## HgZn4Se2S2Te (Pm)
GGA-PBEsol results
ΔH<sub>mix</sub> relative to HgZn<sub>4</sub>Se<sub>4</sub>Te (R3m) and HgZn<sub>4</sub>S<sub>4</sub>Te (R3m): 5.432 meV/atom